Simulation summary

Within r2SCAN+rVV10, the reaction TiI4 → TiI3* + I* at a full inhibitor layer of aniline (bound by aniline → C6H6N* + ½ H2; 4.5 per nm²), less one molecule per cell, on pristine TiN(100) (simulation cell cross-section 1.78 nm²) is found to have a shorter reacting Ti-I distance at the transition state of 2.81 Å and a longer reacting Ti-I distance at the transition state of 3.62 Å.